Simulation summary

Formula, System, Theory, Remark, Result
Ir(hfac)(CO)2 adsorbed on Ir(111) precovered with 5.0 O per nm², "1.61 nm² cell, hfac: hexafluoroacetylacetonate", rev-vdW-DF2, -, q_Bader(ads) -0.17 e; change in work function due to adsorption -0.26 eV; highest adsorbate normal-mode frequency (harmonic approximation) 3144 1/cm
baddeleyite (O2Zr), "lead atom occupying a zirconium lattice site, net spin moment: 1 μB for charge -1, 0 μB for charge -2", DD-r2SCAN, "one charge is never the lowest (negative U); the host also self-traps holes; such barriers missed their lab check, and real ones can be far lower", "height of the crossing point above the initial-state minimum in the configuration coordinate diagram, hole capture at q = -2 1.60 eV; Marcus hole-capture barrier, q = -2 1.19 eV"